According to a mean-field microkinetic model on rev-vdW-DF2 (worse than guessing on published processes), Ru-on-Ru(10-11) thermal ALD with a Ru(C6H6)(η⁴-1,3-C6H8) half-cycle followed by the HCOOH half-cycle (doses: 10 Pa for 2 s then 100 Pa for 10 s, with 5 s purges, chd: 1,3-cyclohexadiene) (remark: this model missed its lab check; the model has no sink for the precursor's carbon, so any that stays limits growth; self-limited growth) has a net per-cycle Ru growth at 400 °C of 1.9 atoms/nm².